DFT results

1. Ga6Al2NP7 [Pm], neutral H interstitial, 32-atom cell, from the pure elements: DFT (PBEsol) (remark: doubtful) defect formation energy 0.1 eV
2. (100) tetragonal WFr₂OCl₅ surface [I4mm], 7.1 Å film: HISS work function 4.9 eV
3. trigonal AgPt₈ [P3̄1m]: r²SCAN+SOC energy of formation 0.0 eV per atom
4. cubic BiRhS [P2₁3]: PBE0 median energy of the optical transitions 3.550 eV
5. Ga2Al3PAs4 [R3m], (11-20) surface, 4.0 Å film: DFT (PBEsol) surface energy 0.6 J/m²
6. MoRuGe [P-6m2]: HSEsol+SOC density of states within about 0.2 eV of the Fermi level 0.281 states/eV per atom, mean Fermi velocity 6.310 10⁵ m/s
7. AlN [P42/mnm], (110) surface, 5.6 Å film: MEAM (force field) surface energy 1.7 J/m²
8. NbSe2 [P63/mmc], Hf substituting for Nb (site 1 of 2), 1 in 12: OFR2 (remark: doubtful: it includes the strain energy of another functional's geometry) substitution energy -1.2 eV
9. monoclinic Ga₆AsSb₅ [C2], neutral antimony-on-gallium antisite defect (site 3 of 3), 36-atom cell, from the pure elements: DFT (r2SCAN) (remark: doubtful) defect formation energy 2.0 eV
10. orthorhombic Al₈N₂P₄SbAs [Amm2]: hybrid DFT (HSE06) calculated band gap 0.0 eV
11. RuRh [P-3m1], (10-11) surface, 9.0 Å film: HISS calculated band gap 0.0 eV
12. delafossite CuYO₂ [R3̄m], tantalum on the yttrium site, 1 in 7: DFT (r2SCAN) lattice constant a 3.500 Å, lattice constant c 16.94 Å, mean distance from the doped site to its 6 nearest neighbours 2.095 Å, change in volume per atom -2.373 %
13. tetragonal CuPtMg₄ [I422], neutral vacancy on the copper sublattice, 48-atom cell: DFT (r2SCAN) density of states within about 0.4 eV of the Fermi level 0.368 states/eV per atom
14. CdBr2 [R-3m]: DFT-LDA mean electron mass 0.22 electron masses
15. BaMg2Si2 [I4/mmm]: hybrid DFT (HSE06) density of states within about 0.4 eV of the Fermi level 0.179 states/eV per atom
16. (100) tetragonal GaCo₃ surface [I4/mmm], 3.6 Å film: r²SCAN+rVV10 density of states within about 0.2 eV of the Fermi level 0.895 states/eV per atom, spin polarisation near the Fermi level -54.62 %, largest spin moment on one atom 1.917 μB
17. Ti10Ge3Si3 [P-62m]: hybrid DFT (HSE06) density of states within about 0.4 eV of the Fermi level 0.423 states/eV per atom
18. TiIrGe [P-6m2]: DFT (r2SCAN) lattice constant a 4.252 Å, lattice constant c 2.868 Å, density 11.56 g/cm³, mean distance to the nearest neighbour 2.584 Å, shortest distance between two atoms 2.455 Å
19. rosiaite-type MnSb₂O₆, bismuth on the antimony site, 8.33% Bi: r²SCAN+rVV10 net spin moment of the cell 30 μB, largest spin moment on one atom 4.438 μB
20. orthorhombic Pt₂Y₇Se₂ [Imm2], neutral vacancy on the platinum sublattice, 33-atom cell, from the pure elements: DFT (PBEsol) defect formation energy 3.5 eV
21. monoclinic InB₅P₃As₃ [Cm], neutral indium-on-arsenic antisite defect (next to 2 B), 36-atom cell, from the pure elements: DFT-LDA (remark: doubtful: it includes the strain energy of another functional's geometry) defect formation energy 0.7 eV
22. YZn2Sn2 [Cmcm], (001) surface, 8.6 Å film: DFT (PBEsol) surface energy 1.0 J/m²
23. rhombohedral Ti₈C₄N₃O [R3̄m]: DFT (r2SCAN) lattice constant a 6.045 Å, lattice constant c 14.91 Å
24. (010) monoclinic Ga₃InCu surface [P2₁/m], 3.9 Å film: PET-OMat-S (machine-learned potential) surface energy 0.6 J/m²